Task: estimate the r²SCAN result for monoclinic As2Se2S (C2/m).
Answer: electronic part of the relative permittivity at the r²SCAN level 14.41

Q: What does HSE give for tetragonal AgZn2AlTe4 (I-42m)?
A: The calculated smallest valence-to-conduction band separation at the same k-point is 2.01 eV and the bandgap calculated with spin–orbit coupling (SOC) is 1.76 eV.

Q: What does r²SCAN give for a (11-26)-oriented rhombohedral V3Ru4Si surface (R-3m)?
A: The surface energy γ is 2.81 J/m^2.

Task: estimate the r²SCAN result for cubic Ni2FeO4 (Fd-3m).
Answer: bulk modulus B0 206 GPa

Task: estimate the r²SCAN result for rhombohedral InSiS3 (R-3).
Answer: volume 22.8 Å^3/atom

Task: estimate the r²SCAN result for triclinic Zr6RuO (P-1).
Answer: crystallographic density Dx 7.19 g/cm3, energy above the convex hull of competing phases 56 meV per atom, cohesive energy Ec 6.30 eV atom⁻¹ and D(EF) 0.47 per eV per atom

Q: What does LDA give for tetragonal Sc3Ir4Zn (P4/mmm)?
A: The bulk modulus B0 is 208 GPa.

Q: What does r²SCAN give for rhombohedral AuScO2 (R-3m)?
A: The crystallographic density Dx is 8.24 g/cm3, the energy above the convex hull of competing phases is 18 meV per atom and the cohesive energy Ec is 5.71 eV atom⁻¹.

Task: estimate the HSE06+D3 result for tetragonal CdZn4O5 (I-4m2).
Answer: heat of formation -1.41 eV atom⁻¹

Task: estimate the r²SCAN result for monoclinic Ra3Zn2Ga (C2/c).
Answer: heat of formation -0.19 eV atom⁻¹

Task: estimate the r2SCAN+rVV10 result for orthorhombic PbLaCuS3 (Pnma).
Answer: volume 22.0 Å^3/atom

Task: estimate the the study of a defect in DD-RSH-CAM (in r2SCAN's lattice) result for an interstitial Pd atom in CuAu-ordered Ga2AsP (P-4m2).
Answer: donor level below the CBM (DD-RSH-CAM) 1.76 eV and min(ET − EV, EC − ET) for the deepest defect level in DD-RSH-CAM 0.15 eV

Q: What does derived from HSE06, and from the study of self-trapping (r2SCAN, with the carrier's self-interaction removed), with any spin-orbit correction give for tetragonal DyPaO4 (I41/amd) (remark: 4f levels left out)?
A: The calculated separation of the self-trapped hole level from the CBM (any SOC correction included in the gap) is 3.43 eV.

Q: What does r²SCAN give for a (112)-oriented monoclinic Hf3Ni7Si4 surface (C2/m) (remark: on (112), S nearest to Hf, H to Ni)?
A: The activation barrier Ea for H2S(ads) dissociation calculated with the r2SCAN functional is 0.23 eV and the r²SCAN transition state energy for dissociative chemisorption of H2S is -0.763 eV.

Task: estimate the the study of a defect (r2SCAN, against HSE06's band edges) result for interstitial Cu in Mg3BN3 (P63/mmc).
Answer: E_f(defect) at EF = (EV + EC)/2 for the most favorable chemical potentials 1.44 eV and interstitial formation energy at mid-gap (elemental reference) 1.44 eV

Task: estimate the r²SCAN result for tetragonal Mg36Ir17Ag (P4/mmm).
Answer: magnetic moment 0.00 μB/atom

Task: estimate the HSE result for monoclinic CuC6O2NH4 (P21/c).
Answer: calculated smallest valence-to-conduction band separation at the same k-point 2.57 eV

Q: What does G₀W₀@r2SCAN give for tetragonal CdBe4Te5 (I-4m2) (start: r²SCAN)?
A: The minimum direct G0W0 band gap (r2SCAN starting point) is 2.92 eV and the difference between the direct and fundamental band gaps (G0W0 from r2SCAN) is 0.00 eV.

Task: estimate the r²SCAN result for orthorhombic TiIrO4 (Cmmm).
Answer: bulk modulus B0 264 GPa

Task: estimate the r2SCANh result for LuSc7In24S48 (R3).
Answer: bandgap calculated with spin–orbit coupling (SOC) 2.45 eV, crystallographic density Dx 4.52 g/cm3 and energy above the convex hull of competing phases 40 meV per atom

Q: What does r2SCAN+rVV10 give for tetragonal Cd11Zn4HfTe16 (I-42m)?
A: The volume is 33.0 Å^3/atom.

Task: estimate the r²SCAN result for monoclinic ScAs5 (P21/m).
Answer: crystallographic density Dx 5.19 g/cm3, energy above the convex hull of competing phases 159 meV per atom and cohesive energy Ec 3.42 eV atom⁻¹

Q: What does r²SCAN give for orthorhombic Ti3Se (Cmcm)?
A: The bulk modulus B0 is 136 GPa.

Q: What does HSE give for SiPN3 (P21)?
A: The calculated Eg is 5.87 eV.